1. Pt2ScLu in Cmcm: DFT-PBE magnetic moment 0.00 μB per atom
2. Fe3Mg2Ge in R-3m: DFT-PBE density 5.54 g/cm³, formation energy ΔEcp relative to the most competing phases 66 meV/atom, cohesion energy 3.65 eV per atom, total density of states (TDOS) at EF 0.74 per eV per atom